PbLa₂I₂ (space group P3̄m1) / r2SCAN+rVV10 / calculated density: 6.05 g/cc / formation energy with respect to competing phases: -21 meV per atom / crystal binding energy relative to isolated atoms: 4.27 eV per atom